First-principles data

According to r²SCAN, SrCa2Ga in P4/mmm has a phonon resistivity ρ_ph perpendicular to c at room temperature of 31.38 μΩ·cm, a phonon-limited resistivity along the c axis at room temperature of 21.15 μΩ·cm, an e-ph coupling constant of 0.319 and a mean free path of electrons at room temperature of 6.857 nm.
According to r²SCAN, SrMg6Al2 in P4/mmm has a phonon resistivity ρ_ph perpendicular to c at room temperature of 10.24 μΩ·cm, a phonon-limited resistivity along the c axis at room temperature of 11.64 μΩ·cm, an e-ph coupling constant of 0.287 and a mean free path of electrons at room temperature of 15.68 nm.
At the r²SCAN level, BaCuInSn in R3m shows a phonon resistivity ρ_ph perpendicular to c at room temperature of 30.74 μΩ·cm, a phonon-limited resistivity along the c axis at room temperature of 107.1 μΩ·cm, an e-ph coupling constant of 0.351 and a mean free path of electrons at room temperature of 9.074 nm.
According to r²SCAN, LaNiZnGe2 in I-4m2 has a phonon resistivity ρ_ph perpendicular to c at room temperature of 24.57 μΩ·cm, a phonon-limited resistivity along the c axis at room temperature of 32.27 μΩ·cm, an e-ph coupling constant of 0.343 and a mean free path of electrons at room temperature of 8.244 nm.
At the PBEsol level, WNb in P42/mmc (on the lattice of WMo) shows a phonon resistivity ρ_ph perpendicular to c at room temperature of 41.01 μΩ·cm, a phonon-limited resistivity along the c axis at room temperature of 49.54 μΩ·cm, an e-ph coupling constant of 0.580 and a mean free path of electrons at room temperature of 3.040 nm.
According to r²SCAN, AgZr4InC2 in P-6m2 has a phonon resistivity ρ_ph perpendicular to c at room temperature of 44.30 μΩ·cm, a phonon-limited resistivity along the c axis at room temperature of 294.6 μΩ·cm, an e-ph coupling constant of 1.099 and a mean free path of electrons at room temperature of 3.992 nm.
According to r²SCAN, HfTa3CN3 in P3m1 has a phonon resistivity ρ_ph perpendicular to c at room temperature of 58.99 μΩ·cm, a phonon-limited resistivity along the c axis at room temperature of 38.17 μΩ·cm, an e-ph coupling constant of 0.753 and a mean free path of electrons at room temperature of 3.443 nm.
According to PBEsol, Ti3AuAl2 in P4/mmm (using the Ti3CuAl2 cell parameters) has a phonon resistivity ρ_ph perpendicular to c at room temperature of 19.22 μΩ·cm, a phonon-limited resistivity along the c axis at room temperature of 40.02 μΩ·cm, an e-ph coupling constant of 0.394 and a mean free path of electrons at room temperature of 4.851 nm.
At the PBEsol level, Lu2SbTe in R3m (using the Y2SbTe cell parameters) shows a phonon resistivity ρ_ph perpendicular to c at room temperature of 48.42 μΩ·cm, a phonon-limited resistivity along the c axis at room temperature of 172.6 μΩ·cm, an e-ph coupling constant of 0.432 and a mean free path of electrons at room temperature of 3.873 nm.
At the r²SCAN level, ZrW2Mo2C5 in P3m1 (using the TaW2Mo2C5 cell parameters) shows a phonon resistivity ρ_ph perpendicular to c at room temperature of 20.06 μΩ·cm, a phonon-limited resistivity along the c axis at room temperature of 75.66 μΩ·cm, an e-ph coupling constant of 0.505 and a mean free path of electrons at room temperature of 8.705 nm.
According to r²SCAN, Y3Ru2Pt in P4/mmm has a phonon resistivity ρ_ph perpendicular to c at room temperature of 8.671 μΩ·cm, a phonon-limited resistivity along the c axis at room temperature of 5.183 μΩ·cm, an e-ph coupling constant of 0.138 and a mean free path of electrons at room temperature of 23.78 nm.
According to r²SCAN, ZrWN2 in P-6 has a phonon resistivity ρ_ph perpendicular to c at room temperature of 40.20 μΩ·cm, a phonon-limited resistivity along the c axis at room temperature of 61.21 μΩ·cm, an e-ph coupling constant of 0.342 and a mean free path of electrons at room temperature of 9.194 nm.
At the PBEsol level, AlB2P3 in P3m1 (at 7.5 GPa) shows a phonon resistivity ρ_ph perpendicular to c at room temperature of 73.16 μΩ·cm, a phonon-limited resistivity along the c axis at room temperature of 139.3 μΩ·cm, an e-ph coupling constant of 0.397 and a mean free path of electrons at room temperature of 5.213 nm.
According to r²SCAN, Ta2NbMoC3 in R3m has a phonon resistivity ρ_ph perpendicular to c at room temperature of 59.70 μΩ·cm, a phonon-limited resistivity along the c axis at room temperature of 91.49 μΩ·cm, an e-ph coupling constant of 0.645 and a mean free path of electrons at room temperature of 2.584 nm.
According to PBEsol, Ca2AgAl7 in P-4m2 (using the La2AgAl7 cell parameters) has a phonon resistivity ρ_ph perpendicular to c at room temperature of 12.95 μΩ·cm, a phonon-limited resistivity along the c axis at room temperature of 62.20 μΩ·cm, an e-ph coupling constant of 0.263 and a mean free path of electrons at room temperature of 12.26 nm.
According to PBEsol, TaTiSi2C4 in P3m1 (remark: doubtful) has a phonon resistivity ρ_ph perpendicular to c at room temperature of 118.2 μΩ·cm, a phonon-limited resistivity along the c axis at room temperature of 260.0 μΩ·cm, an e-ph coupling constant of 0.623 and a mean free path of electrons at room temperature of 2.071 nm.